cubic titanium(IV) carbide (space group Fm-3m, #225), Cl interstitial (Cl_i), most stable configuration, Cl on the site of a displaced C atom, 6 Ti and 4 C neighboring Cl, host C left off lattice positions by DFT-r2SCAN → shortest Cl-Ti distance 2.36 Å, shortest Cl-C distance 3.03 Å, distance of Cl from the nearest ideal C site (a vacated one) 0.04 Å